DFT results

## low quartz (silica), defect pair of arsenic at the silicon position and phosphorus at the silicon position, charge +1, spin 1/2, about C1 symmetry, nucleus: O with 1 P at 1.52 Å and 1 As at 2.01 Å, 2.01 Å from the atom with the most spin
HSE results
remark: this charge is never the stable one
principal ¹⁷O hyperfine value (smallest in size): -127 MHz
principal ¹⁷O hyperfine value (middle in size): -127 MHz
principal ¹⁷O hyperfine value (largest in size): -239 MHz
core-polarization part of the isotropic ¹⁷O hyperfine coupling: 29.2 MHz

## monoclinic hafnium oxide, defect pair of silicon at the hafnium position and a vacancy on the hafnium sublattice, charge -3, spin 1/2, about C1 symmetry, nucleus: O with 4 Hf at 2.13 to 2.24 Å, 2.75 Å from the atom with the most spin
HSE results
principal ¹⁷O hyperfine value (smallest in size): -0.64 MHz
principal ¹⁷O hyperfine value (middle in size): -0.69 MHz
principal ¹⁷O hyperfine value (largest in size): -9.86 MHz
core-polarization part of the isotropic ¹⁷O hyperfine coupling: 2.23 MHz

## alpha-alumina, vacancy on the aluminum sublattice, charge +3, spin 2, about C1 symmetry, nucleus: O with 1 O at 1.49 Å and 2 Al at 2.08 to 2.15 Å, 2.67 Å from the atom with the most spin
HSE results
remark: a lower, rearranged state exists; the state is in doubt; the ground state is unsure
principal ¹⁷O hyperfine value (smallest in size): -1.53 MHz
principal ¹⁷O hyperfine value (middle in size): -5.30 MHz
principal ¹⁷O hyperfine value (largest in size): -8.27 MHz
core-polarization part of the isotropic ¹⁷O hyperfine coupling: 2.89 MHz